## gaseous GeH3Br⁻, doublet, anion of: bromogermane
ωB97X-D3(BJ) results
shortest centre–ligand Ge–H bond distance: 1.558 Å
longest center-to-ligand Ge–H distance: 1.603 Å
d(Ge–Br): 2.840 Å
smallest bromine–germanium–hydrogen angle: 96 °
maximum bond angle θ(Br-Ge-H): 151 °
smallest H–Ge–H bond angle: 102 °

## gas-phase reaction Sn(OMe)4 + HF → SnF(OMe)3 + MeOH
transition-state theory on CCSD(T)//PBE0-D3(BJ) results
remark: not checked against measurements; the saddle lies below the separated products; the reactants first form a complex; the barrier from the reactants' complex may be much higher
log10 of the effective first-order rate constant in s⁻¹ for 100 Pa of coreactant at 200 °C: 5.7
log10 of the effective first-order rate constant in s⁻¹ for 100 Pa of coreactant at 300 °C: 5.2
log10 of the effective first-order rate constant in s⁻¹ for 100 Pa of coreactant at 400 °C: 4.8